Calculated properties

Fe₄CuAl₅ [P4/mmm] | DFT (PBEsol) | N(E) within ~0.2 eV of EF: 0.900 states/eV per atom | spin polarization ratio near the Fermi energy: -51.24 % | largest local magnetic moment (spin contribution): 0.782 Bohr magnetons | magneto-crystalline anisotropy energy per atom (positive values indicate an easy axis): 0.009 meV atom⁻¹ | uniaxial magnetocrystalline anisotropy constant Ku (positive for easy axis): 0.129 MJ/m³ | local orbital moment on the most magnetic species: 0.031 Bohr magnetons